Calculations on a Cu_i^0 center in chromium fluoride CrF5 [C2/c, monoclinic] (36-atom host supercell) with rVV10 yield a M_tot per cell of 9 μB and a maximum site-projected spin moment of 1.277 μB.
With r2SCAN+rVV10, we obtain for a v_Fe^0 center (14-fold site) in zirconium iron germanide ZrFe3Ge2 [P63/mmc, hexagonal] (36-atom host supercell) (remark: doubtful) a M_tot per cell of 38.49 μB.
With r2SCAN, we obtain for Cd substituting for Ga (site 2 of 3) in Cu4Ga3AlO8 [P2/m] (1 in 6) a M_tot per cell of 1 μB and a maximum site-projected spin moment of 0.122 μB.
With PBEsol, we obtain for W substituting for Sb in SnSb2Te4 [R-3m] (1 in 8) a M_tot per cell of 3 μB and a maximum site-projected spin moment of 2.359 μB.
With HSE06, we obtain for a Nb_In center in zinc blende InN (1/16 substitution) (remark: doubtful) a M_tot per cell of 0.250 μB and a maximum site-projected spin moment of 0.018 μB.
Calculations on a v_H^0 center in tetragonal antiperovskite Li2HOCl (40-atom host supercell) with r2SCAN+D4 yield a M_tot per cell of 1 μB and a maximum site-projected spin moment of 0.727 μB.
With r2SCAN, we obtain for a neutral Li vacancy (site 5 of 5) in Li8TeSe3O16 [P2] (28-atom cell) a M_tot per cell of 1.002 μB.
With HSE06, we obtain for Al substituting for B (7-fold site) in FeB4 [P63/mmc] (1 in 32) (remark: doubtful) a M_tot per cell of 16.26 μB and a maximum site-projected spin moment of 2.549 μB.
With PBEsol, we obtain for a v_La^0 center in lanthanum yttrium oxide LaY3O6 [R3, rhombohedral] (70-atom host supercell) a M_tot per cell of 3 μB and a maximum site-projected spin moment of 0.403 μB.
Calculations on a v_Bi^0 center in Li4SrBi2 intermetallic [R-3m, rhombohedral] (49-atom host supercell) with r2SCAN+rVV10 (remark: doubtful) yield a M_tot per cell of 0.250 μB and a maximum site-projected spin moment of 0.011 μB.
With PBEsol, we obtain for a Te_I center (site 2 of 5) in yttrium nickel iodide Y6NiI10 [P-1, triclinic] (x_Te = 5%) (remark: doubtful: the moment doesn't fit the electron count, so bands are partly filled on this k-mesh) a M_tot per cell of 0.500 μB and a maximum site-projected spin moment of 0.019 μB.
Calculations on an As_Se center (next to 1 Cu and 2 Ga) in copper indium gallium selenide CuInGa4Se8 [P-42m, tetragonal] (1/16 substitution) with DD-r2SCANH (remark: doubtful) yield a M_tot per cell of 0.000 μB and a maximum site-projected spin moment of 0.000 μB.
Calculations on a Va_O^0 center in scheelite ScVO4 (24-atom host supercell) with r2SCAN yield a M_tot per cell of 2 μB and a maximum site-projected spin moment of 0.808 μB.
With PBEsol, we obtain for a v_F^0 center (site 1 of 6) in cesium tin gallium fluoride CsSnGaF6 [P1, triclinic] (27-atom host supercell) a M_tot per cell of 1 μB.
With PBEsol, we obtain for a Na_Pd^0 center in sodium lutetium palladium oxide NaLuPd6O8 [Pm-3, cubic] (32-atom host supercell) (remark: doubtful) a M_tot per cell of 0.257 μB and a maximum site-projected spin moment of 0.029 μB.
With rVV10, we obtain for an O_i^0 center in FeAs2O [Pmc21, orthorhombic] (32-atom host supercell) a M_tot per cell of 0.025 μB and a maximum site-projected spin moment of 3.081 μB.